Calculated properties

Formula & Space group & System & Method & Result \\
\hline
Sc2AsSe & Imma & spin-orbit: if heavy & r2SCAN with the coupling to phonons & Sommerfeld coefficient γ in r2SCAN, with any correction for spin-orbit coupling 4.98 mJ/(mol K²) \\
orthorhombic ScZr$_2$N$_3$ & Immm, No. 71 & spin-orbit: if heavy & r2SCAN with the coupling to phonons & Sommerfeld coefficient γ in r2SCAN, with any correction for spin-orbit coupling 5.38 mJ/(mol K²) \\
ScAu2 & I4/mmm & - & Eliashberg theory (on r2SCAN's linear response, with PBEsol's spin-orbit correction) & Sommerfeld coefficient γ in r2SCAN, with any correction for spin-orbit coupling 2.82 mJ/(mol K²); superconducting temperature by anisotropic Eliashberg theory in r2SCAN, with any correction for spin-orbit coupling 0.0 K; electron-phonon coupling λ 0.19; superconducting temperature by isotropic Eliashberg theory in r2SCAN, with any correction for spin-orbit coupling 0.0 K; product of λ and the phonons' mean square energy in r2SCAN, with any correction for spin-orbit coupling 51 meV²; logarithmic mean energy of the phonons that couple 11.3 meV \\
MAX-phase Hf$_2$SnN & - & - & Eliashberg theory (on r2SCAN's linear response, with PBEsol's spin-orbit correction) & Sommerfeld coefficient γ in r2SCAN, with any correction for spin-orbit coupling 5.12 mJ/(mol K²); superconducting temperature by anisotropic Eliashberg theory in r2SCAN, with any correction for spin-orbit coupling 1.6 K; electron-phonon coupling λ 0.51; superconducting temperature by isotropic Eliashberg theory 1.5 K; London penetration depth without defects in r2SCAN, with any correction for spin-orbit coupling 44 nm; coherence length without defects in r2SCAN, with any correction for spin-orbit coupling 459 nm \\